{"formula": "Ni2HfSi2", "sg": "I4/mmm, no. 139", "case": "(100)-oriented surface, film thickness 7.5 Å", "xc": "RPBE", "remark": "doubtful: it includes the strain energy of another functional's geometry", "surface energy γ [J/m2]": 2.05}